{"compound": "Ag2MgP2S6", "space_group": "#15", "method": "r²SCAN+rVV10", "average self-force constant of Ag [N/m]": 62, "average self-force constant of Mg [N/m]": 79, "average self-force constant of P [N/m]": 363, "average self-force constant of S [N/m]": 158}